Task: estimate the r²SCAN+rVV10 result for single Zn atom on unsupported 1H-phase MoS2 monolayer with one Mo atom removed (remark: not checked against measurements; the atom falls into the opening, which then holds it; leaving the opening costs more).
Answer: barrier to cross the sheet from its landing position 0.00 eV

Task: estimate the DFT-r2SCAN result for a zirconium-for-silicon substitution (ZrSi) in alpha-quartz SiO2 (net magnetization 0 μB (q = 0), 1 μB (q = -1)) (remark: the same atoms are lower as another defect; this method missed its lab check).
Answer: (0/−1) thermodynamic transition level above the valence band edge 6.54 eV and (0/−1) thermodynamic transition level below the conduction band edge 0.06 eV

Q: What does rev-vdW-DF2 give for cyclo[CH2CH2CH2CH2CH2CH] adsorbate on the Al-terminated (110) surface of Al3Ti?
A: The Bader charge on the adsorbate (net) is -0.73 e, the adsorption-induced work function shift Δφ for a surface area of 1.4 nm² per adsorbate is -0.04 eV and the maximum harmonic vibrational wavenumber of the adsorbate is 2952 cm⁻¹.

Q: What does ωB97M-V without VV10//ωB97X-D3(BJ) give for gaseous MoI4 (name: molybdenum tetraiodide) (remark: not checked against measurements)?
A: The static isotropic electronic polarizability α_iso is 29.2 Å^3.

Task: estimate the transition-state theory on optB88-vdW//r²SCAN+rVV10 result for the reaction [C5HF6O2]* + RuO4 → [C5HF6O2]O2RuO2* at a full inhibitor layer of hexafluoroacetylacetone (enol) (bound by Hhfac → C5HO2F6* + ½ H2; 2.5 per nm²) on bare Ru(0001) slab (lateral cell area 1.57 nm², under 10 Pa of gas) (remark: not checked against measurements; with estimated vibrations).
Answer: log10(k/s⁻¹) from the adsorbed state at 250 °C 2.3

Q: What does ωB97M-V//r²SCAN+rVV10 give for the etch reaction MgCl2(s) + 2 HI(g) → MgI2(g) + 2 HCl(g) of MgCl2 bulk [R-3m] (remark: only r2SCAN+rVV10 has a lab check's verdict)?
A: The overall reaction energy per removed atom is 2.57 eV.

Task: estimate the ωB97M-V//ωB97X-D3(BJ) result for removal of one neutral Si2H5 fragment from the free Si2H5(NiPr2)⁻ ion to leave NiPr2⁻ (parent molecule: (diisopropylamino)disilane) (remark: not checked against measurements; the ion is at best metastable).
Answer: D(0 K) 2.29 eV

Task: estimate the ωB97M-V/SMD//B3LYP-D4 result for the aqueous reaction HCl + Zn(OH)(OIn(OH)2(H2O))(H2O)2 → In(OH)3(H2O) + ZnCl(OH)(H2O)2 (undissociated molecules at 1 mol/L in pure water, no explicit solvent) (remark: checked against only a few measurements).
Answer: ΔG_rxn at 25 °C -48.4 kJ mol⁻¹ and electronic reaction energy -24.4 kJ mol⁻¹